## hexagonal iron silicide Fe₃Si (P6₃/mmc)
HSE06 results
near-Fermi-level density of states (DOS, window half-width ≈ 0.2 eV): 0.315 states/eV per atom
spin polarization near the Fermi level: -20.23 %
maximum spin magnetic moment on a single atom: 2.728 Bohr magnetons
experiment: Fe3Si (D03, Fm-3m): ordered moment = 2.3 μB (for Fe, B site, approximate, neutron diffraction)

## cubic HfRhPdSn intermetallic (F-43m), (110) slab, slab thickness = 6.9 Å
r2SCAN results
near-Fermi-level density of states (DOS, window half-width ≈ 0.2 eV): 0.556 states/eV per atom

## Ti3MoPt (Cmcm)
r2SCAN results
near-Fermi-level density of states (DOS, window half-width ≈ 0.2 eV): 0.701 states/eV per atom

## tetragonal CoNi₃ intermetallic (P4/mmm)
vdW-DF2 results
near-Fermi-level density of states (DOS, window half-width ≈ 0.2 eV): 1.134 states/eV per atom
⟨vF⟩: 2.975 10⁵ m/s
spin polarization near the Fermi level: -72.51 %
maximum spin magnetic moment on a single atom: 1.683 Bohr magnetons
experiment: CoNi3 (Fm-3m): ordered moment = 1.9 μB (for Co, neutron diffraction)

## orthorhombic V₅Ru₆Zn intermetallic (Cmmm), (010) slab, slab thickness = 12.6 Å
HSE06 results
near-Fermi-level density of states (DOS, window half-width ≈ 0.2 eV): 0.555 states/eV per atom

## (110) cubic nickel aluminum germanide NiAlGe surface (F-43m), slab thickness = 9.9 Å
HSE06 results
remark: doubtful
near-Fermi-level density of states (DOS, window half-width ≈ 0.2 eV): 0.236 states/eV per atom

## monoclinic hafnium zirconium titanium telluride HfZrTiTe₆ (Cm), 2D slab, number of layers: 1
r2SCAN+D3(BJ) results
near-Fermi-level density of states (DOS, window half-width ≈ 0.2 eV): 0.297 states/eV per atom

## Au7Zn2Ga2 (Imm2), (010) surface, 12.4 Å film
r2SCAN results
remark: doubtful
near-Fermi-level density of states (DOS, window half-width ≈ 0.2 eV): 0.238 states/eV per atom